DFT results

formula; system; theory; remark; mean Cl-Cu ICOHP for added Cl bonded to 4 Cu [eV]; average Cl–Cu ICOBI of added Cl atoms coordinated to 4 Cu
copper (100) surface, bare before adsorption, with 3.9 × 10¹⁴ Cl atoms/cm² adsorbed; in-plane supercell area: 1.01 nm2; r2SCAN+rVV10; from a provisional projection; -0.93; 0.12